Formula  Symmetry  System  Method  Result
ordered Cd0.5Zn0.5Te  No. 160  -3% biaxial strain in the (0001) plane, other dimensions held  PBEsol  mean distance to the nearest neighbour 2.623 Å; shortest distance from Cd to its first shell of neighbours 2.720 Å; longest distance from Cd to its first shell of neighbours 2.740 Å
W2CoAg4Cu  No. 123  on the lattice of W2CoPt4Cu  r²SCAN  mean distance to the nearest neighbour 2.720 Å; mean distance from the Ag site to its 12 nearest neighbours 2.736 Å
Zr2PdS6  No. 2  on the lattice of Ti2PdS6  HSE06+D3  mean distance to the nearest neighbour 2.301 Å; mean distance from the Zr site to its 7 nearest neighbours 2.558 Å
InGa2Se4  No. 111  +2.4% biaxial strain in the (100) plane, other dimensions held  r²SCAN  mean distance to the nearest neighbour 2.518 Å; shortest distance from Se to its first shell of neighbours 2.480 Å; longest distance from Se to its first shell of neighbours 2.738 Å
η-AuSn4  No. 68  +4.5% shear strain between [010] and [001]  r²SCAN  mean distance to the nearest neighbour 2.882 Å; shortest distance from Sn to its first shell of neighbours 2.877 Å; longest distance from Sn to its first shell of neighbours 3.069 Å
CoPt3  No. 12  spins up-down-up-down  PBEsol  mean distance to the nearest neighbour 2.613 Å
Ca2In  No. 62  +2% biaxial strain in the (001) plane, other dimensions held  r²SCAN  mean distance to the nearest neighbour 3.290 Å; shortest distance from Ca to its first shell of neighbours 3.235 Å; longest distance from Ca to its first shell of neighbours 4.146 Å
HfClI3  P63mc  on the lattice of TiClI3  HSE06+D3  mean distance to the nearest neighbour 2.505 Å; mean distance from the Hf site to its first shell of neighbours 2.287 Å
V2Mn3Au  No. 194  on the lattice of Nb2Mn3Au  PBEsol  mean distance to the nearest neighbour 2.451 Å; mean distance from the V site to its 16 nearest neighbours 2.892 Å
NaAs3O4Br2  No. 38  on the lattice of NaSb3O4Br2  HSE06  mean distance to the nearest neighbour 2.284 Å; mean distance from the As site to its 4 nearest neighbours 2.040 Å
YbCl2  No. 58  on the lattice of YbBr2  HSE06  mean distance to the nearest neighbour 2.819 Å; mean distance from the Cl site to its 3 nearest neighbours 2.862 Å
KScTe4  No. 125  on the lattice of KGdTe4  PBEsol  mean distance to the nearest neighbour 3.032 Å; mean distance from the Sc site to its 8 nearest neighbours 3.084 Å
SrLaRu2Ge2  No. 99  +6.75% shear strain between [100] and [001]  r²SCAN  mean distance to the nearest neighbour 2.681 Å; shortest distance from Ru to its first shell of neighbours 2.484 Å; longest distance from Ru to its first shell of neighbours 2.521 Å
Sb2SSe2  P-3m1  on the lattice of In2SSe2  r2SCAN+D3(BJ)  mean distance to the nearest neighbour 2.773 Å; mean distance from the Sb site to its 6 nearest neighbours 2.802 Å
Ni2W2Si3Ge  No. 99  +1.5% shear strain between [100] and [001]  r²SCAN  mean distance to the nearest neighbour 2.519 Å; shortest distance from Si to its first shell of neighbours 2.450 Å; longest distance from Si to its first shell of neighbours 3.041 Å
PbMgSe2  No. 26  on the lattice of PbCdSe2  HSE06  mean distance to the nearest neighbour 2.651 Å; mean distance from the Mg site to its 4 nearest neighbours 2.602 Å